DFT results

| Compound | Space group | Case | Theory | Remark | Result |
|---|---|---|---|---|---|
| wurtzite Zn0.67Mg0.33O doped with Ti (4.17% of cation sites), charge-compensated by cation vacancies (4.17% of cation sites) | - | fully relaxed, one Zn28Mg16Ti2O48 SQS, uniform switching through the layered hexagonal (P6_3/mmc) structure | r2SCAN+rVV10 | this method missed its lab check; real films switch at far lower fields | intrinsic switching field from the maximum slope of the energy path, forward 2.7 MV/cm; intrinsic switching field from the maximum slope of the energy path, backward 5.4 MV/cm |
| elementary step SiHCl3* → SiHCl2* + Cl* on tetragonal MoSi2(112) (Si termination) with C6H6 pre-adsorbed at 1.8 per nm² | - | surface cell area 1.65 nm² | harmonic transition-state theory on r2SCAN+rVV10//rev-vdW-DF2 | the same calculation in rev-vdW-DF2 missed its lab check on clean surfaces' barriers; an adsorbed state may be short-lived; a lower path may have been missed; the saddle is mainly another motion than the bond's breaking | 300 °C reverse rate constant per site at unit coverages, log10(k/s⁻¹) -0.8 |
| B1 MgO | - | complex of B substituting for Mg and B substituting for Mg, charge +2, Ci symmetry, local vibrational mode: the highest of 8, shared by the defect's B and B | HSE06 at r2SCAN's lattice | its lab check passed, but had no case like this | harmonic frequency 1247 cm-1 |
| the first transition state in the aqueous oxidation of the Si-C bond of Si(OSiH3)(OH)2-CH3 (a cluster model of a low-k organosilicate) by HO2⁻ | - | 3 further explicit waters, etchant at 1 mol/L, multistep oxidation; at this point: Si-O forms | B3LYP-D4/C-PCM | - | silicon–carbon separation along the bond to the leaving group 1.854 Å; imaginary-mode frequency ν_i (magnitude) 131 cm-1; r(Si–O, forming) 2.390 Å; angle between the forming bond and the leaving-group bond 80 ° |
| layered hexagonal GaN co-doped with 16.7 cat% Zn and 16.7 cat% Si, held flat | - | in-plane cell vectors of the wurtzite phase's (0001) plane scaled by +2% biaxial strain, one special quasi-random Ga32Zn8Si8N48 cell | HSE06 on r2SCAN+rVV10 geometries | not checked against measurements | E_VBM − E_VBM(wurtzite film), aligned at the anions 0.08 eV; energy of the lowest unoccupied state measured from the wurtzite film's, with the anions as the common reference 0.18 eV |
| C | Fd-3m | substitutional Ni atom, charge 0, spin 1, about C3v symmetry, nucleus: C with 4 C at 1.51 to 1.55 Å, 2.61 Å from the atom with the most spin, mean of 3 alike | r2SCAN on HSE06 geometries | in a test radical the isotropic part was over 25% off the all-electron value | isotropic HFCC for ¹³C 4.08 MHz; b(¹³C) (where A∥ = a + 2b) 0.89 MHz |
| Se-substituted BAs (F-43m, As-site dopant fraction 6.25%, dopant concentration 2.3×10²¹ cm⁻³) | - | periodic charge-neutral doping, pristine r2SCAN lattice constants | DFT-r2SCAN | not checked against measurements | SOC correction to E_F − E_C in a rigid-band model of the pristine host at equal electron density 0.000 eV |
| reaction Rh(acac)(CO)2* → Rh(CH3C(O)CHC(CH2)O)(CO)2* + H* on Rh(211) precovered with 1.7 acac per nm² | - | 1.78 nm² cell, acac: acetylacetonate | harmonic transition-state theory on optB88-vdW//rev-vdW-DF2 | the same calculation in rev-vdW-DF2 missed its lab check on clean surfaces' barriers; may be too fast, as any rise to the separated fragments isn't counted | lg(k_fwd/s⁻¹) at 200 °C 0.9; lg(k_fwd/s⁻¹) at 300 °C 2.8; lg(k_fwd/s⁻¹) at 400 °C 4.2 |